{"formula": "gas-phase dissociative ionization e⁻ + Mo(C4H6)(CO)2 → Mo(CO)2⁺ + 1,3-C4H6 + 2 e⁻", "case": "ligand: butadiene", "xc": "ωB97M-V//ωB97X-D3(BJ)", "remark": "not checked against measurements; far from the other functionals", "thermochemical threshold at 0 K [eV]": 9.59}
{"formula": "gas-phase dissociative ionization e⁻ + Al(NEt2) → Al + NEt2⁺ (rearranged) + 2 e⁻", "xc": "r2SCAN-D4//ωB97X-D3(BJ)", "remark": "not checked against measurements", "thermochemical threshold at 0 K [eV]": 8.74}
{"formula": "the gas-phase ion-pair formation e⁻ + FeH(CO)3 → Fe(CO)3⁺ + H⁻ + e⁻", "xc": "PBE0-D3(BJ)//ωB97X-D3(BJ)", "remark": "not checked against measurements", "thermochemical threshold at 0 K [eV]": 8.98}
{"formula": "gas-phase dissociative ionization e⁻ + RuCpCl(CO) → RuCl(CO)⁺ + Cp + 2 e⁻", "xc": "r2SCAN-D4//ωB97X-D3(BJ)", "remark": "not checked against measurements", "thermochemical threshold at 0 K [eV]": 12.53}
{"formula": "electron ionization of gaseous HfF(NH3) with neutral loss of HfF to leave NH3⁺ and 2 free electrons", "xc": "r2SCAN-D4//ωB97X-D3(BJ)", "remark": "not checked against measurements", "thermochemical threshold at 0 K [eV]": 10.92}
{"formula": "the gas-phase dissociative electron attachment e⁻ + SiPh(OMe) → Si(OMe) + Ph⁻", "xc": "CCSD(T)//ωB97X-D3(BJ)", "remark": "not checked against measurements", "thermochemical threshold at 0 K [eV]": 2.61}
{"formula": "gas-phase dissociative ionization e⁻ + CoCp(OH2) → Co(OH2)⁺ + Cp + 2 e⁻", "xc": "ωB97M-V//ωB97X-D3(BJ)", "remark": "not checked against measurements; an electronic state is unsure", "thermochemical threshold at 0 K [eV]": 9.42}
{"formula": "gas-phase dissociative ionization e⁻ + GaHMeCl → GaHCl⁺ + CH3 + 2 e⁻", "xc": "PBE0-D3(BJ)//ωB97X-D3(BJ)", "remark": "not checked against measurements", "thermochemical threshold at 0 K [eV]": 10.67}
{"formula": "gas-phase DEA channel Ru(CO) + e⁻ → Ru⁻ + CO", "xc": "ωB97M-V//ωB97X-D3(BJ)", "remark": "not checked against measurements; an atom's spin-orbit lowering may be too small", "thermochemical threshold at 0 K [eV]": 0.96}
{"formula": "gas-phase dissociative ionization e⁻ + SiPh(OMe)3 → Si(OMe)3 + Ph⁺ + 2 e⁻", "xc": "ωB97M-V//ωB97X-D3(BJ)", "remark": "not checked against measurements", "thermochemical threshold at 0 K [eV]": 12.76}
{"formula": "the gas-phase ion-pair formation e⁻ + SbBr2 → SbBr⁺ + Br⁻ + e⁻", "xc": "CCSD(T)//ωB97X-D3(BJ)", "remark": "not checked against measurements", "thermochemical threshold at 0 K [eV]": 7.54}
{"formula": "gas-phase dissociative ionization e⁻ + Ir(allyl)(CO)3 → Ir(allyl)(CO)2⁺ + CO + 2 e⁻", "xc": "ωB97M-V//ωB97X-D3(BJ)", "remark": "not checked against measurements; far from the other functionals", "thermochemical threshold at 0 K [eV]": 8.58}